DFT results

Calculations on an interstitial iodine atom in CoSi (cobalt silicide) (P213) (preferred site: substitutional I_Si with a Si_Co antisite and an off-lattice Co, nearest neighbours of I: 6 Co, 7 Si, I supplied by HI, H2 as by-product) with r2SCAN+rVV10 on rescaled r2SCAN geometries (remark: not checked against measurements; the small cell strains the interstitial, raising its energy) yield a dissolution energy neglecting zero-point vibrations of 12.21 eV and a heat of solution with the ZPE correction calculated in r2SCAN of 12.23 eV.
With PBEsol on r2SCAN geometries, we obtain for an interstitial niobium atom in Ta4N5 (tantalum nitride) (I4/m) (remark: not checked against measurements) a solution energy of Nb relative to bulk Nb of 0.13 eV.
Calculations on Mn on Zr's site in ZrSi2 (Cmcm) (rich limits set by the pure elements or spontaneous vacancies, ignoring other compounds) with optB86b-vdW on r2SCAN geometries (remark: not checked against measurements) yield a Mn impurity formation energy in the Zr-rich limit, referenced to bulk Mn of 2.90 eV and a Mn impurity formation energy in the Si-rich limit, referenced to bulk Mn of 0.89 eV.
Calculations on an interstitial magnesium atom in HfC (hafnium carbide) (Fm-3m) with RPBE on r2SCAN geometries (remark: not checked against measurements) yield a solution energy of Mg relative to bulk Mg of 7.71 eV.
With RPBE on r2SCAN geometries, we obtain for V on Al's site in CuAl2 (I4/mcm) (rich limits set by the pure elements or spontaneous vacancies, ignoring other compounds) (remark: not checked against measurements) a V impurity formation energy in the Cu-rich limit, referenced to bulk V of 0.39 eV and a V impurity formation energy in the Al-rich limit, referenced to bulk V of 0.62 eV.
Calculations on one Kr atom in non-crystalline Sc2O3 (lowest-energy interstitial site of one cell, centre 0.6 Å from the nearest pristine host atom, shortest contact with the host Kr···Sc 2.86 Å) with rev-vdW-DF2 on r2SCAN+rVV10 geometries (remark: not checked against measurements; a learned potential made the glass; bonds of the glass change) yield an incorporation energy relative to the isolated gas species (negative if bound) of 1.37 eV.
Calculations on an iron substitutional on silicon in TaSi2 (tantalum silicide) (P6222) with PBEsol on r2SCAN geometries (remark: not checked against measurements) yield a solution energy of Fe relative to bulk Fe and bulk Si of 1.36 eV.
Calculations on a zinc substitutional on rhodium in RhAl intermetallic (Pm-3m) (Δμ_i ≤ 0 and vacancy E_f ≥ 0 as the only bounds on the rich limits, no limits from other compounds) with r2SCAN (remark: not checked against measurements) yield a Zn impurity formation energy in the Rh-rich limit, referenced to bulk Zn of 2.61 eV and a Zn impurity formation energy in the Al-rich limit, referenced to bulk Zn of 0.83 eV.
Calculations on sodium on a lattice site in Zr (P63/mmc) with PBEsol on r2SCAN geometries (remark: not checked against measurements) yield a solution energy of Na relative to bulk Na of 1.66 eV.
With r2SCAN, we obtain for interstitial Os in RhSi (Pnma) (remark: not checked against measurements; it pushes an atom of Rh off its site) a solution energy of Os relative to bulk Os of 3.59 eV.
Calculations on Si_i in amorphous Ru50Ti50 (geometry-optimized from the largest cavities, site average) with RPBE on r2SCAN geometries (remark: not checked against measurements; a learned potential made the glass; the glass settled further at some sites) yield a solution energy relative to bulk Si of -1.06 eV.
With r2SCAN, we obtain for one Cl atom captured by the W monovacancy in WN (tungsten nitride) (Pm-3m) (Cl at W vacancy, 3 W and 7 N neighbours, host N displaced off lattice sites, vacancy formation included, Cl from HCl releasing H2, elemental W reference) (remark: not checked against measurements) a dissolution energy neglecting zero-point vibrations of 4.02 eV and a ZPE-corrected solution energy of 4.03 eV.
Calculations on a vanadium substitutional on nickel in Ni2Si (nickel silicide) (Pnma) (lowest-energy inequivalent site) with PBEsol on r2SCAN geometries (remark: not checked against measurements) yield a solution energy of V relative to bulk V and bulk Ni of 0.77 eV.
Calculations on an extra Ag atom in phosphosilicate glass with one P to eight Si (charge state q = 0, lowest-energy site per supercell, averaged over supercells) with r2SCAN (remark: not checked against measurements; the glass is a bond-switching model) yield a solution energy relative to bulk Ag of 2.62 eV and an E_sol (ref. free Ag atom) of -0.25 eV.
Calculations on Sc on Al's site in Ta2AlC (P63/mmc) with RPBE on r2SCAN geometries (remark: not checked against measurements) yield a solution energy of Sc relative to bulk Sc and bulk Al of 0.71 eV.
With r2SCAN+rVV10 on r2SCAN geometries, we obtain for Sb_i in amorphous AlN (q = +2 e, Fermi level in mid-gap, arithmetic mean over the global-minimum sites of the cells) (remark: not checked against measurements; a learned potential made the glass; the glass settled further in some cells) a solution energy relative to bulk Sb of 3.35 eV and an E_sol (ref. free Sb atom) of 0.56 eV.
Calculations on Rh on V's site in VN (P-6m2) (rich limits set by the pure elements or spontaneous vacancies, ignoring other compounds) with RPBE on r2SCAN geometries (remark: not checked against measurements) yield a Rh impurity formation energy in the V-rich limit, referenced to bulk Rh of 4.32 eV and a Rh impurity formation energy in the N-rich limit, referenced to bulk Rh of 2.37 eV.
With rev-vdW-DF2 on r2SCAN+rVV10 geometries, we obtain for one triplet O2 molecule in non-crystalline HfAl2O5 (lowest-energy interstitial site of one cell, centre 0.75 Å from the nearest pristine host atom, shortest contact with the host O···Al 2.02 Å) (remark: not checked against measurements; a learned potential made the glass; bonds of the glass change; the search can miss sites where the gas takes an electron or reacts; the gas is partly an ion, which semilocal DFT favours; some of the gas's spin passes to the glass) an incorporation energy relative to the isolated gas species (negative if bound) of 0.26 eV.
Calculations on one triplet O2 molecule in amorphous HfO2 (at one cell's lowest site, centred 2.48 Å from the nearest atom of the undisturbed glass, closest contact O to Hf 2.45 Å) with r2SCAN on r2SCAN+rVV10 geometries (remark: not checked against measurements; a learned potential made the glass; the search can miss sites where the gas takes an electron or reacts) yield an incorporation energy relative to the isolated gas species (negative if bound) of 0.71 eV.
Calculations on B trapped at a vacancy of Nb in Nb4N3 (I4/mmm) (the lowest of the inequivalent Nb sites, B next to 5 Nb, including the vacancy's formation, B taken from α-rhombohedral B, removed Nb referred to the pure element) with RPBE on rescaled r2SCAN geometries (remark: not checked against measurements; a site further from the vacancy may bind it more) yield a dissolution energy neglecting zero-point vibrations of 0.55 eV.
With r2SCAN+rVV10, we obtain for one NH3 molecule in a-SiO_x with x = 1.5 (simulation cell: Si44O66) (lowest-energy interstitial site of one cell, centre 2.45 Å from the nearest pristine host atom, shortest contact with the host N···Si 2.10 Å) (remark: not checked against measurements; the glass is a bond-switching model) an incorporation energy relative to the isolated gas species (negative if bound) of -0.69 eV and a solution-energy zero-point correction ΔE_ZPE of 0.13 eV.
Calculations on one H2 molecule in amorphous GeSe (at one cell's lowest site, centred 2.36 Å from the nearest atom of the undisturbed glass, closest contact H to Se 2.84 Å) with rev-vdW-DF2 on r2SCAN+rVV10 geometries (remark: not checked against measurements; a learned potential made the glass; bonds of the glass change) yield an incorporation energy relative to the isolated gas species (negative if bound) of 0.19 eV.
With HSE06 on r2SCAN geometries, we obtain for Zn_i in amorphous La2O3 (q = +1 e, Fermi level in mid-gap, arithmetic mean over the global-minimum sites of the cells) (remark: not checked against measurements; a learned potential made the glass; charge or spin leaves the guest in some cells; the glass settled further in some cells) an E_sol (ref. free Zn atom) of -0.66 eV.
With r2SCAN, we obtain for C trapped at a vacancy of Co in CoTi (Pm-3m) (C next to 2 Co and 4 Ti, including the vacancy's formation, C taken from diamond, removed Co referred to the pure element) (remark: not checked against measurements; run without spin, though r2SCAN and PBEsol would make the crystal ferromagnetic; a site further from the vacancy may bind it more) a dissolution energy neglecting zero-point vibrations of -0.37 eV.